Formula; Symmetry; Functional; Result
KPt2As2; C2/m; r²SCAN+rVV10; "spectral bandwidth of optical hyperbolicity 0.65 eV; C* (CIE L*C*h) 9; L* value 72; a* -4; b* (yellowness/blueness) 8; plasma energy (minimum over polarisation directions) 1.13 eV"
indium titanium sulfide In2TiS2; P-3m1; r²SCAN+rVV10; "spectral bandwidth of optical hyperbolicity 0.37 eV; C* (CIE L*C*h) 5; L* value 85; a* -2; b* (yellowness/blueness) 4; plasma energy (minimum over polarisation directions) 3.91 eV"
Cu-Zn-Al compound CuZnAl; P-3m1; r²SCAN; "spectral bandwidth of optical hyperbolicity 0.00 eV; C* (CIE L*C*h) 0.00; L* value 92; a* 0.00; b* (yellowness/blueness) 0.00; plasma energy (minimum over polarisation directions) 6.83 eV"
AgO; C2/m; r²SCAN; "spectral bandwidth of optical hyperbolicity 0.43 eV; C* (CIE L*C*h) 6; L* value 69; a* 6; b* (yellowness/blueness) -3; flat-surface solar absorptance 55 %"
YCuAl2; Cmcm; r²SCAN; "spectral bandwidth of optical hyperbolicity 0.00 eV; C* (CIE L*C*h) 2; L* value 80; a* -1; b* (yellowness/blueness) 0.00; plasma energy (minimum over polarisation directions) 2.50 eV"
Zr2SbN; P63/mmc; r²SCAN+rVV10; "spectral bandwidth of optical hyperbolicity 0.00 eV; C* (CIE L*C*h) 4; L* value 77; a* 4; b* (yellowness/blueness) -1; plasma energy (minimum over polarisation directions) 4.09 eV"
calcium thallium antimonide Ca3Tl5Sb; P6_3/mcm; r²SCAN; "spectral bandwidth of optical hyperbolicity 0.00 eV; C* (CIE L*C*h) 1; L* value 88; a* -1; b* (yellowness/blueness) 0.00; plasma energy (minimum over polarisation directions) 2.29 eV"
Pd-Ga-Al compound PdGaAl; Pnma; r²SCAN; "spectral bandwidth of optical hyperbolicity 0.00 eV; C* (CIE L*C*h) 28; L* value 88; a* 3; b* (yellowness/blueness) 28; plasma energy (minimum over polarisation directions) 8.00 eV"
Ba2PtCuP2; P-6m2; r²SCAN+rVV10; "spectral bandwidth of optical hyperbolicity 0.58 eV; C* (CIE L*C*h) 9; L* value 66; a* -2; b* (yellowness/blueness) 8; plasma energy (minimum over polarisation directions) 0.25 eV"
Mg-Ni-Pb compound MgNiPb; Pnma; r²SCAN; "spectral bandwidth of optical hyperbolicity 0.00 eV; C* (CIE L*C*h) 7; L* value 71; a* 5; b* (yellowness/blueness) -5; plasma energy (minimum over polarisation directions) 4.10 eV"
ThCr2Si2-type LuIr2Si2; I4/mmm; r²SCAN; "spectral bandwidth of optical hyperbolicity 0.00 eV; C* (CIE L*C*h) 6; L* value 75; a* 5; b* (yellowness/blueness) 4; plasma energy (minimum over polarisation directions) 4.00 eV"
SrCa3Pt; I4mm; r²SCAN; "spectral bandwidth of optical hyperbolicity 0.00 eV; C* (CIE L*C*h) 11; L* value 84; a* -3; b* (yellowness/blueness) 11; plasma energy (minimum over polarisation directions) 2.13 eV"